{"formula": "SiO2 on Si(001) under 1.5% biaxial tension", "case": "Si atom (bonded to 3 Si at 2.35 to 2.52 Å; 2.1 Å from the defect's centre; 8.6 Å into the Si from the interface) at a Si vacancy (charge 0; 7.6 Å into the Si from the interface) in a stack", "xc": "r²SCAN ΔSCF on HSE06 geometries", "remark": "atoms' shifts narrowly missed their lab check; one small model of the interface; the frozen core made Si's shifts 12% too large in test molecules", "Si 2p core-level shift relative to the same atom in the defect-free structure [eV]": 0.16}
{"formula": "HfO2/SiO2/(001) Si heterostructure", "case": "Si atom (bonded to 1 O at 1.67 Å, 1 N at 1.71 Å and 2 Si at 2.30 to 2.32 Å; bonded to the added N; 0.7 Å into the Si from the Si/SiO2 interface at the channel's upper face) at a Si dangling bond (backed by two Si and one O) with added NH2 (charge 0; 0.2 Å into the amorphous SiO2 from the Si/SiO2 interface at the channel's upper face) in a stack", "xc": "PBEsol ΔSCF on HSE06 geometries", "remark": "atoms' shifts narrowly missed their lab check; one small model of the interface; the frozen core made Si's shifts 12% too large in test molecules", "Si 2p core-level shift relative to the same atom in the defect-free structure [eV]": 0.12, "ΔEB^initial(Si 2p) vs. the same atom without the defect [eV]": 0.08, "final-state relaxation contribution to the Si 2p BE shift vs. the same atom with no defect [eV]": 0.04}
{"formula": "monoclinic HfO2(001)/amorphous SiO2 stack", "case": "Si atom (bonded to 3 O at 1.61 to 1.65 Å and 1 Si at 2.37 Å; 1.4 Å from the defect's centre; 4.2 Å into the amorphous SiO2 from the interface) at an O vacancy (charge 0; 4.6 Å into the amorphous SiO2 from the interface) in a stack", "xc": "PBEsol ΔSCF on HSE06 geometries", "remark": "atoms' shifts narrowly missed their lab check; one small model of the interface; the frozen core made Si's shifts 12% too large in test molecules", "silicon 2p binding energy minus its average over the interior of the amorphous SiO2 lacking the defect [eV]": -0.68, "Si 2p core-level shift in the initial-state approximation, relative to the average for atoms inside the amorphous SiO2 in the absence of the defect [eV]": -0.17, "core-hole relaxation contribution to the Si 2p chemical shift vs. the defect-free a-SiO2 interior average [eV]": -0.51}
{"formula": "HfO2/SiO2 on Si0.75Ge0.25(001) strained to Si", "case": "Si atom (bonded to 3 Si at 2.37 to 2.38 Å; 2.1 Å from the defect's centre; 7.4 Å into the Si0.75Ge0.25 from the Si0.75Ge0.25/SiO2 interface at the channel's lower face) at a Si vacancy (charge -2; 7.3 Å into the Si0.75Ge0.25 from the Si0.75Ge0.25/SiO2 interface at the channel's upper face) in a stack", "xc": "r²SCAN ΔSCF on HSE06 geometries", "remark": "atoms' shifts narrowly missed their lab check; one small model of the interface; the alloy is an ordered stand-in; an unsure alignment; the frozen core made Si's shifts 12% too large in test molecules; not converged with the cell's size", "Si 2p core-level shift relative to the same atom in the defect-free structure [eV]": -1.34}